Simulation summary

When Hf in the Cu matrix at −0.5 GPa and a temperature of 400 °C is calculated with PBEsol barriers and modes in the five-frequency model (remark: positive pressure is hydrostatic tension), the log10 of the solute's D in cm²/s is -15.34.
When Nd2Rh3CuGe4 (C222, no. 21) is calculated with DFT (r2SCAN), the formation energy is -0.8 eV per atom.
When a (001)-oriented KNiAs surface (Pnma, no. 62) is calculated with DFT (r2SCAN), the surface energy is 0.2 J/m².
When a gate stack of 5 nm HfO2 on 4.4 nm SiO2 with isolated Nb dopants in the HfO2 is calculated with VASP (HSE06 single points, Freysoldt), the binding energy is 0.000 eV, the memory window is 2.33 V and the log10 of the erase time in s is -0.153.
When Ba2TeI2 (P-3m1, no. 164) is calculated with r2SCAN+rVV10, the formation energy is -2.0 eV per atom.
We ran DFT (r2SCAN) on the (010) surface of BaNiGa2 (Cmcm) (no spin) and found that its surface energy is 0.7 J/m².
We ran Quantum ESPRESSO (PBE, charged gate) on the H–Si1Ge1Si1–H slab (ε = +0.5%, n_e = 4×10¹² cm⁻²) and found that its Stark shift of the gap is -16 meV, its gate voltage is 1.39 V and its capacitance-equivalent thickness is 1.81 nm.
We ran VASP (PBEsol with hybrid band edges) on GaAs:Zn ([Zn] = 10^19.7 cm⁻³, growth temperature 550 °C, anion share 0.42) and found that its log10 of the holes per cm³ is 19.59, its acceptor level is 0.0223 eV and its supersaturation is 0.159 eV.
When MgRhSb (Pnma, no. 62) is calculated with DFT (r2SCAN), the density is 7.12 g/cm³, the energy above competing phases is 88 meV/atom, the cohesive energy is 3.75 eV/atom and the states at Fermi level is 0.54 per eV per atom.
We ran DFT-PBE on nickeline (NiAs) and found that its magnetic moment is 0.0 μB per atom.
When NdPt2Si2 (P4/nmm, no. 129) is calculated with DFT (r2SCAN), the volume is 18 Å³ per atom.
We ran DFT (r2SCAN) on K7AgSc8Cl16F16 (Fmm2) and found that its magnetic moment is 0.0 μB per atom.
We ran VASP (PBEsol with hybrid band edges) on SiC (polytype 4H, dopant Al, dopant concentration 10^18/cm³, growth temp. 1900 °C, anion share 1) and found that its log10 of the holes per cm³ is 15.88, its acceptor level is 0.354 eV, its log10 of the compensating charge per cm³ is 14.02, its log10 of the solubility per cm³ is 19.97 and its supersaturation is -1.42 eV.
When Na3PO4 (R3c) is calculated with DFT (r2SCAN), the theoretical least direct gap is 4.81 eV.
We ran our DFT code (PBE) on a stack of Pt3Sn on ruthenium on platinum (111) at 150 °C under a strain of −2% and found that its lowest exchange energy with the second layer is 0.55 eV, its M-CO stretch of atop CO is 465 cm⁻¹, its desorption temperature is 294 K and its CO coverage is 0.18 ML.
We ran r2SCAN+rVV10 on MgAl2Se4 (R-3m, no. 166) and found that its magnetic moment is 0.0 μB per atom.